{"formula": "monoclinic Ge5 Si3", "sg": "#8", "case": "ε_biax = +0.5% in the (001) plane", "xc": "DFT-r2SCAN", "mean atomic volume [Å3/atom]": 21.8}
{"formula": "orthorhombic Al6 Co2 Cu1 Ni1 Pt2", "sg": "#25", "xc": "DFT-PBEsol", "a-axis length [angstrom]": 3.107, "cell parameter along the b axis [angstrom]": 4.054, "length of lattice vector c [angstrom]": 12.13, "calculated density [g/cm3]": 8.607, "mean NN distance [angstrom]": 2.505, "minimum first-shell distance around Co [angstrom]": 2.445}